Simulation summary

mBEEF run on Ir-Rh-Ni compound Ir4Rh5Ni in P4/mmm, uniaxially strained by -1% along [001] finished: density of states within about 0.2 eV of the Fermi level = 1.133 states/eV per atom
GGA-PBEsol run on Zr-Hg-Zn compound Zr6HgZn in Pm-3 finished: density of states within about 0.2 eV of the Fermi level = 0.850 states/eV per atom
r²SCAN run on Sc6BC in P2/m finished: density of states within about 0.2 eV of the Fermi level = 1.043 states/eV per atom
r²SCAN run on Ru7Al in Fm-3m, +2.25% shear strain between [110] and [001] (remark: doubtful) finished: density of states within about 0.2 eV of the Fermi level = 1.115 states/eV per atom, energy relative to the unstrained cell = 3.859 meV/atom
SOGGA run on AlB2-type ZrB2 in P6/mmm, -3% uniaxial strain along [1-100] finished: density of states within about 0.2 eV of the Fermi level = 0.098 states/eV per atom, energy relative to the unstrained cell = 16.77 meV/atom, uniaxial stress, positive in tension = -18.11 GPa
r²SCAN run on B2 NiMn in Pm-3m finished: density of states within about 0.2 eV of the Fermi level = 0.524 states/eV per atom, mean Fermi velocity = 4.193 10⁵ m/s, spin polarisation near the Fermi level = -39.04 %, largest spin moment on one atom = 3.885 μB, orbital moment of the most magnetic element = 0.002 μB
TASK run on NaGaBi in C2/m, +2.4% shear strain between [100] and [010] finished: density of states within about 0.2 eV of the Fermi level = 0.022 states/eV per atom
HISS run on Ni-Pd-In compound NiPd4In in Cmmm, P = 6 GPa (remark: doubtful: it relaxed to a cell whose proportions differ from the given one's by over 8%) finished: density of states within about 0.2 eV of the Fermi level = 0.235 states/eV per atom, spin polarisation near the Fermi level = 0.51 %, largest spin moment on one atom = 0.977 μB
rMS-RPBEl run on rhenium germanide (ReGe) in P213, constrained to the MnGe lattice finished: density of states within about 0.2 eV of the Fermi level = 0.594 states/eV per atom
HSE run on Ba-Pt-Cd-Ga compound BaPtCdGa2 in I-4m2 finished: density of states within about 0.2 eV of the Fermi level = 0.524 states/eV per atom
GGA-PBEsol run on InAl2B2BiSb4 in Imm2 finished: density of states within about 0.2 eV of the Fermi level = 0.129 states/eV per atom
r²SCAN run on Pd-Zn-Ag compound Pd4Zn3Ag2 in Immm, constrained to the Pd4Cd3Ag2 lattice finished: density of states within about 0.2 eV of the Fermi level = 0.302 states/eV per atom